Task: estimate the r²SCAN+rVV10 result for C18H14I2N2O2 [P-1].
Answer: formation energy -0.06 eV/atom

Task: estimate the r2SCAN meta-GGA result for Fe3Se8 (iron selenide) [R-3].
Answer: formation energy -0.20 eV/atom

Q: What does r2SCAN meta-GGA give for CrPd12Ga3 [P4/mmm]?
A: The formation energy is -0.38 eV/atom.

Task: estimate the r²SCAN+U result for BaSr3Co4O12 (barium strontium cobalt oxide) [P1].
Answer: formation energy -1.94 eV/atom

Q: What does r²SCAN+rVV10 give for C2H6F3NOSi [P21/c]?
A: The formation energy is -1.13 eV/atom.

Task: estimate the r²SCAN+rVV10 result for Cs3Hg2SnBr9 (cesium mercury tin bromide) [P-3m1].
Answer: formation energy -1.25 eV/atom

Task: estimate the r2SCAN meta-GGA result for Sc4MgIr2Zn [R-3m].
Answer: formation energy -0.70 eV/atom

Task: estimate the r2SCAN meta-GGA result for AgZn4Al2 [R-3m].
Answer: formation energy 0.10 eV/atom

Task: estimate the r²SCAN+rVV10 result for LiTlO (lithium thallium oxide) [R-3m].
Answer: formation energy -1.33 eV/atom

Task: estimate the r²SCAN+U result for KLiCeI5 (potassium lithium cerium iodide) [C2/c].
Answer: formation energy -1.61 eV/atom

Q: What does r²SCAN+rVV10 give for CsK2BiI6 (cesium potassium bismuth iodide) [R3]?
A: The formation energy is -1.20 eV/atom.

Q: What does r²SCAN+U give for lithium copper fluorosulfate [C2/c]?
A: The formation energy is -1.79 eV/atom.

Task: estimate the r²SCAN+rVV10 result for C6H6N2O3 [P-1].
Answer: formation energy -0.41 eV/atom

Q: What does r2SCAN meta-GGA give for the Zr-Fe-Ru compound Zr4Fe3Ru [P4/mmm]?
A: The formation energy is -0.20 eV/atom.

Task: estimate the r2SCAN meta-GGA result for 9R Li [R-3m].
Answer: formation energy 0.00 eV/atom

Task: estimate the r2SCAN meta-GGA result for Fe6GaSi (iron gallium silicide) [P4/mmm].
Answer: formation energy -0.14 eV/atom

Task: estimate the r²SCAN+rVV10 result for K3Po2 [C2/c].
Answer: formation energy -0.97 eV/atom

Q: What does r2SCAN meta-GGA give for Zr2SbS [R3m]?
A: The formation energy is -1.22 eV/atom.

Q: What does r2SCAN meta-GGA give for Mg2MnReN4 (magnesium manganese rhenium nitride) [I-42m]?
A: The formation energy is -0.63 eV/atom.

Q: What does r2SCAN meta-GGA give for Ti6Rh7Ga16 [Fm-3m]?
A: The formation energy is -0.60 eV/atom.

Task: estimate the r2SCAN meta-GGA result for CaAg2In2 [C2/m].
Answer: formation energy -0.28 eV/atom

Q: What does r2SCAN meta-GGA give for La3IrSn2 [Pnma]?
A: The formation energy is -0.91 eV/atom.

Task: estimate the r2SCAN meta-GGA result for the Y-Ta-Fe compound YTaFe [P4/nmm].
Answer: formation energy 0.12 eV/atom

Task: estimate the r²SCAN+rVV10 result for LiBaInSb2 [I-4m2].
Answer: formation energy -0.83 eV/atom

Task: estimate the r2SCAN meta-GGA result for Ni5PdSe8 (nickel palladium selenide) [F-43m].
Answer: formation energy -0.35 eV/atom

Task: estimate the r²SCAN+rVV10 result for LiAg2YBr6 [R-3].
Answer: formation energy -1.35 eV/atom

Task: estimate the r2SCAN meta-GGA result for the Y-V-Fe compound YVFe2 [P4/mmm].
Answer: formation energy 0.17 eV/atom

Q: What does r²SCAN+rVV10 give for SrSn4Te6 (strontium tin telluride) [P1]?
A: The formation energy is -0.48 eV/atom.

Q: What does r²SCAN+U give for TlCeIn2Br6 (thallium cerium indium bromide) [R3]?
A: The formation energy is -1.37 eV/atom.

Q: What does r²SCAN+rVV10 give for Rh2Se (rhodium selenide) [Cmcm]?
A: The formation energy is -0.22 eV/atom.

Q: What does r2SCAN meta-GGA give for MgMn4S8 (magnesium manganese sulfide) [F-43m]?
A: The formation energy is -0.92 eV/atom.

Q: What does r2SCAN meta-GGA give for Rb2MgNiH6 (rubidium magnesium nickel hydride) [P-3m1]?
A: The formation energy is -0.26 eV/atom.